{"compound": "trigonal ScAlTeO6", "space_group": "P-31c", "method": "Boltzmann equation in the hybrid HSE06", "share of the lattice thermal conductivity that is tunnelling between modes at 300 K by the Boltzmann equation in HSE06 [%]": 2.38, "ratio of the best direction's lattice thermal conductivity to the worst's at 300 K by the Boltzmann equation in HSE06": 1.38, "lattice thermal conductivity in its worst direction at 300 K by the Boltzmann equation in HSE06 [W/(m K)]": 10.26, "mean width of the phonons, as a share of their frequency, at 300 K by the Boltzmann equation in HSE06 [%]": 0.86, "mean lattice thermal conductivity in HSE06 at 300 K [W/(m K)]": 12.9}
{"compound": "orthorhombic KNaLiAs", "space_group": "Pmn2_1", "method": "Boltzmann equation in the hybrid HSE06", "share of the lattice thermal conductivity that is tunnelling between modes at 300 K by the Boltzmann equation in HSE06 [%]": 17.53, "ratio of the best direction's lattice thermal conductivity to the worst's at 300 K by the Boltzmann equation in HSE06": 1.60, "lattice thermal conductivity in its worst direction at 300 K by the Boltzmann equation in HSE06 [W/(m K)]": 0.68, "mean width of the phonons, as a share of their frequency, at 300 K by the Boltzmann equation in HSE06 [%]": 5.26, "mean lattice thermal conductivity in HSE06 at 300 K [W/(m K)]": 0.88}